DFT results

compound; symmetry; case; functional; remark; result
AlF6NiTl; P312; +3.6% biaxial strain parallel to (0001), zero out-of-plane strain; WC; doubtful; electron band mass 5.77 m₀
Hf2N4VZr; Pmmm; at the lattice parameters of Hf2ZrTiN4; PET-OMat-S (machine-learned potential); -; compression modulus 233 GPa
Mo2ReS4Se2; Cm; -; r2SCAN+D3(BJ); -; "d_min(Se–first shell) 2.528 Å; largest Se–ligand distance in the first coordination shell 2.531 Å"
Br5Cs2Na3; C2/m; -; PBEsol; -; electron band mass 0.34 m₀